First-principles data

We ran DFT-HSE06 on K2Cd3Cl8 (R-3m) and found that its computed smallest valence-to-conduction band separation at the same k-point is 5.10 eV.

When NaNiO2 (sodium nickel oxide) (Pmmn) is calculated with r2SCAN+U, the computed smallest valence-to-conduction band separation at the same k-point is 1.24 eV.